{"compound": "monoclinic hafnium(IV) oxide", "system": "lithium–lutetium defect pair (Li_i–Lu_Hf), +1 charge state, S = 1/2, symmetry close to C1", "method": "HSE06", "spin population summed over all Hf atoms [electrons]": -0.04, "spin population summed over all Li atoms [electrons]": 0.00, "spin population summed over all Lu atoms [electrons]": 0.00, "spin population summed over all O atoms [electrons]": 1.04}